Calculated properties

Crystal	System	Method	Remark	Result
gaseous Ru(allyl)2(CO)	name: bis(allyl)(carbonyl)ruthenium	binary-encounter-Bethe (BEB) theory on G0W0 levels//ωB97X-D3(BJ)	not checked against measurements	maximum total EI cross section 26.2 Å²; electron energy at the ionization cross section maximum 74 eV
gaseous GaF3(NHMe2)	name: (dimethylamine)trifluorogallium	binary-encounter-Bethe (BEB) theory on Hartree-Fock orbitals with an ωB97M-V threshold	this method missed its lab check	maximum total EI cross section 12.1 Å²
gaseous Rh(iPr-amd)(CO)	name: carbonyl(N,N'-diisopropylacetamidinato)rhodium	binary-encounter-Bethe (BEB) theory on G0W0 levels//ωB97X-D3(BJ)	not checked against measurements	maximum total EI cross section 38.4 Å²; electron energy at the ionization cross section maximum 75 eV
gaseous SnH3(OiPr)	name: trihydrido(isopropoxo)tin	binary-encounter-Bethe (BEB) theory on Hartree-Fock orbitals with an ωB97M-V threshold	this method missed its lab check	maximum total EI cross section 14.3 Å²
gaseous InMe2(NiPr2)	name: (diisopropylamido)dimethylindium	binary-encounter-Bethe (BEB) theory on G0W0 levels//ωB97X-D3(BJ)	this method missed its lab check	maximum total EI cross section 32.0 Å²
gaseous InCpMe	name: (cyclopentadienyl)(methyl)indium	binary-encounter-Bethe (BEB) theory on Hartree-Fock orbitals with an ωB97M-V threshold	this method missed its lab check	maximum total EI cross section 18.6 Å²
gaseous Se(OH)	name: hydroxoselenium	binary-encounter-Bethe (BEB) theory on G0W0 levels//ωB97X-D3(BJ)	this method missed its lab check	maximum total EI cross section 6.26 Å²
gaseous AlCl3(CO)	name: carbonyltrichloroaluminium	binary-encounter-Bethe (BEB) theory on G0W0 levels//ωB97X-D3(BJ)	this method missed its lab check	maximum total EI cross section 15.2 Å²
gaseous CrF3	name: chromium trifluoride	binary-encounter-Bethe (BEB) theory on G0W0 levels//ωB97X-D3(BJ)	not checked against measurements	maximum total EI cross section 6.97 Å²; electron energy at the ionization cross section maximum 118 eV
gaseous Ge(OEt)2	name: diethoxogermanium	binary-encounter-Bethe (BEB) theory on Hartree-Fock orbitals with an ωB97M-V threshold	this method missed its lab check	maximum total EI cross section 16.6 Å²
gaseous S(OH)(OtBu)	name: (tert-butoxo)(hydroxo)sulfur	binary-encounter-Bethe (BEB) theory on Hartree-Fock orbitals with an ωB97M-V threshold	this method missed its lab check	maximum total EI cross section 16.6 Å²
gaseous InMe2(CH2Ph)	name: (benzyl)dimethylindium	binary-encounter-Bethe (BEB) theory on G0W0 levels//ωB97X-D3(BJ)	this method missed its lab check	maximum total EI cross section 28.7 Å²
gaseous AlH(NH2)	name: amidohydridoaluminium	binary-encounter-Bethe (BEB) theory on Hartree-Fock orbitals with an ωB97M-V threshold	this method missed its lab check	maximum total EI cross section 6.50 Å²
gaseous MoCl4(OMe)	name: tetrachloro(methoxo)molybdenum	binary-encounter-Bethe (BEB) theory on G0W0 levels//ωB97X-D3(BJ)	not checked against measurements	maximum total EI cross section 23.5 Å²; electron energy at the ionization cross section maximum 71 eV
gaseous Te(NH2)(NHtBu)	name: amido(tert-butylamido)tellurium	binary-encounter-Bethe (BEB) theory on Hartree-Fock orbitals with an ωB97M-V threshold	this method missed its lab check	maximum total EI cross section 20.0 Å²
gaseous PMe2(NCO)	name: (isocyanato)dimethylphosphine	binary-encounter-Bethe (BEB) theory on Hartree-Fock orbitals with an ωB97M-V threshold	this method missed its lab check	maximum total EI cross section 12.8 Å²
gaseous ZnEt(SiMe3)	name: ethyl(trimethylsilyl)zinc	binary-encounter-Bethe (BEB) theory on Hartree-Fock orbitals with an ωB97M-V threshold	this method missed its lab check	maximum total EI cross section 21.0 Å²
gaseous IrMe(CO)2	name: dicarbonyl(methyl)iridium	binary-encounter-Bethe (BEB) theory on G0W0 levels//ωB97X-D3(BJ)	not checked against measurements	maximum total EI cross section 16.3 Å²; electron energy at the ionization cross section maximum 78 eV
gaseous GeCl2(NEtMe)	name: dichloro(ethylmethylamido)germanium	binary-encounter-Bethe (BEB) theory on G0W0 levels//ωB97X-D3(BJ)	this method missed its lab check	maximum total EI cross section 21.5 Å²
gaseous Zr(OEt)2	name: diethoxozirconium	binary-encounter-Bethe (BEB) theory on G0W0 levels//ωB97X-D3(BJ)	not checked against measurements; a ground state's spin is unsure; spin-contaminated	maximum total EI cross section 21.6 Å²; electron energy at the ionization cross section maximum 72 eV
gaseous Si(OMe)2(OiPr)	name: isopropoxodimethoxosilicon	binary-encounter-Bethe (BEB) theory on Hartree-Fock orbitals with an ωB97M-V threshold	this method missed its lab check	maximum total EI cross section 20.2 Å²
gaseous ZnMe(SiMe3)	name: methyl(trimethylsilyl)zinc	binary-encounter-Bethe (BEB) theory on Hartree-Fock orbitals with an ωB97M-V threshold	this method missed its lab check	maximum total EI cross section 18.4 Å²
gaseous Bi(vinyl)3	name: trivinylbismuth	binary-encounter-Bethe (BEB) theory on G0W0 levels//ωB97X-D3(BJ)	this method missed its lab check	maximum total EI cross section 21.5 Å²
gaseous GaI	name: gallium monoiodide	binary-encounter-Bethe (BEB) theory on Hartree-Fock orbitals with an ωB97M-V threshold	this method missed its lab check	maximum total EI cross section 9.06 Å²
gaseous W(NH2)3	name: triamidotungsten	binary-encounter-Bethe (BEB) theory on G0W0 levels//ωB97X-D3(BJ)	not checked against measurements	maximum total EI cross section 15.9 Å²; electron energy at the ionization cross section maximum 69 eV
gaseous SeMePh	name: methyl(phenyl)selenium	binary-encounter-Bethe (BEB) theory on Hartree-Fock orbitals with an ωB97M-V threshold	this method missed its lab check	maximum total EI cross section 19.6 Å²
gaseous In(OEt)	name: ethoxoindium	binary-encounter-Bethe (BEB) theory on G0W0 levels//ωB97X-D3(BJ)	this method missed its lab check	maximum total EI cross section 12.5 Å²
gaseous InMe(OEt)	name: ethoxo(methyl)indium	binary-encounter-Bethe (BEB) theory on G0W0 levels//ωB97X-D3(BJ)	this method missed its lab check	maximum total EI cross section 16.0 Å²
gaseous Si(iBu)Cl2	name: dichloro(isobutyl)silicon	binary-encounter-Bethe (BEB) theory on Hartree-Fock orbitals with an ωB97M-V threshold	this method missed its lab check	maximum total EI cross section 19.3 Å²
gaseous PCl2(NHMe)	name: dichloro(methylamino)phosphine	binary-encounter-Bethe (BEB) theory on Hartree-Fock orbitals with an ωB97M-V threshold	this method missed its lab check	maximum total EI cross section 14.1 Å²
gaseous Sc(NH2)(NEtMe)2	name: amidobis(ethylmethylamido)scandium	binary-encounter-Bethe (BEB) theory on G0W0 levels//ωB97X-D3(BJ)	not checked against measurements	maximum total EI cross section 30.9 Å²; electron energy at the ionization cross section maximum 72 eV
gaseous Mn(CF3)(CO)4	name: tetracarbonyl(trifluoromethyl)manganese	binary-encounter-Bethe (BEB) theory on G0W0 levels//ωB97X-D3(BJ)	not checked against measurements	maximum total EI cross section 20.6 Å²; electron energy at the ionization cross section maximum 104 eV